Simulation summary

crystal  symmetry  system  method  remark  result
Co5Ni2SiGe3  P-6m2  at 12 GPa  WC  -  density of states N(E) averaged over approximately EF ± 0.4 eV 0.815 states/eV per atom; spin polarization near the Fermi level -22.48 %; maximum spin magnetic moment on a single atom 0.754 Bohr magnetons
monoclinic Hf2 N6 V1 Zr3  C2, #5  +1.5% uniaxial strain along [010]  r2SCAN+SOC  -  density of states N(E) averaged over approximately EF ± 0.4 eV 0.358 states/eV per atom
tetragonal Mo5Si3  -  +1% biaxial strain in the (001) plane  r²SCAN  -  density of states N(E) averaged over approximately EF ± 0.4 eV 0.597 states/eV per atom
orthorhombic Fe1 Ni2  Cmcm, #63  -  LDA  -  density of states N(E) averaged over approximately EF ± 0.4 eV 0.975 states/eV per atom; spin polarization near the Fermi level -55.27 %; maximum spin magnetic moment on a single atom 2.657 Bohr magnetons
orthorhombic Hf1 Mo2 P6 Sr1  Pma2, #28  -  GGA-PBE  -  density of states N(E) averaged over approximately EF ± 0.4 eV 0.402 states/eV per atom
monoclinic Nb1 O8 Ti3  P2/m, #10  +1% biaxial strain in the (010) plane  r2SCAN+rVV10  doubtful  density of states N(E) averaged over approximately EF ± 0.4 eV 0.293 states/eV per atom
monoclinic Al1 Bi4 Ga1 Sb6  Pm, #6  -  GGA-PBE  -  density of states N(E) averaged over approximately EF ± 0.4 eV 0.331 states/eV per atom
trigonal Cu3 Se2 Te1  P3m1, #156  +3% biaxial strain in the (0001) plane  LDA  -  density of states N(E) averaged over approximately EF ± 0.4 eV 0.359 states/eV per atom